Computed values

V2MnBaK2O8 (space group P-3m1), +2% isotropic strain within the (11-20) plane; PBEsol+DMFT; largest lasting moment of a d shell in the paramagnet 4.784 μB; largest instantaneous moment of a d shell 4.807 μB
Ni5Fe2Cr (space group I4/mmm), -3% isotropic strain within the (001) plane; PBEsol+DMFT; largest lasting moment of a d shell in the paramagnet 1.775 μB; largest instantaneous moment of a d shell 2.327 μB
RhBiSe (space group P213); PBEsol+DMFT; largest lasting moment of a d shell in the paramagnet 0.000 μB; largest instantaneous moment of a d shell 1.162 μB
TaRu (space group P4/mmm); PBEsol+DMFT; largest lasting moment of a d shell in the paramagnet 0.101 μB; largest instantaneous moment of a d shell 1.500 μB; mass enhancement of the quasiparticles 1.079
Mg2Cu3Si-type Co3Mn2Ge, -0.5% isotropic strain within the (11-20) plane; PBEsol+DMFT; largest lasting moment of a d shell in the paramagnet 3.602 μB; largest instantaneous moment of a d shell 3.748 μB
Co2Ge (space group Pnma), -1.6% uniaxial strain along [010]; PBEsol+DMFT; largest lasting moment of a d shell in the paramagnet 0.328 μB; largest instantaneous moment of a d shell 1.429 μB; mass enhancement of the quasiparticles 1.632
NiCr (space group P4/mmm), same cell size and shape as CrPt; PBEsol+DMFT; largest lasting moment of a d shell in the paramagnet 3.923 μB; largest instantaneous moment of a d shell 4.088 μB
Pt4Co2Ru2Fe (space group Cm); PBEsol+DMFT; largest lasting moment of a d shell in the paramagnet 2.355 μB; largest instantaneous moment of a d shell 2.708 μB
MoRu2Ni (space group P4/mmm); PBEsol+DMFT; largest lasting moment of a d shell in the paramagnet 0.120 μB; largest instantaneous moment of a d shell 1.764 μB; mass enhancement of the quasiparticles 1.239
Ga2PtFe (space group P4/mmm); PBEsol+DMFT; largest lasting moment of a d shell in the paramagnet 0.671 μB; largest instantaneous moment of a d shell 1.833 μB; mass enhancement of the quasiparticles 2.019
AgCo3Ru (space group R3m); PBEsol+DMFT; largest lasting moment of a d shell in the paramagnet 1.052 μB; largest instantaneous moment of a d shell 1.691 μB; mass enhancement of the quasiparticles 2.394
GaMn2Ta (space group P4/mmm), +2.4% isotropic strain within the (001) plane; PBEsol+DMFT; largest lasting moment of a d shell in the paramagnet 0.992 μB; largest instantaneous moment of a d shell 2.113 μB; mass enhancement of the quasiparticles 2.275
Ga2NiCo4Ir (space group R-3m); PBEsol+DMFT; largest lasting moment of a d shell in the paramagnet 0.905 μB; largest instantaneous moment of a d shell 1.598 μB; mass enhancement of the quasiparticles 2.365
Ni2Fe2Re3 (space group Imm2), at p = 15 GPa; PBEsol+DMFT; largest lasting moment of a d shell in the paramagnet 1.225 μB; largest instantaneous moment of a d shell 2.103 μB; mass enhancement of the quasiparticles 1.927
L10 RhV, [110]–[001] shear strain: +3.38%; PBEsol+DMFT; largest lasting moment of a d shell in the paramagnet 0.398 μB; largest instantaneous moment of a d shell 1.922 μB; mass enhancement of the quasiparticles 1.370
double perovskite MoFeBa2O6 (space group Fm-3m); PBEsol+DMFT; largest lasting moment of a d shell in the paramagnet 4.745 μB; largest instantaneous moment of a d shell 4.770 μB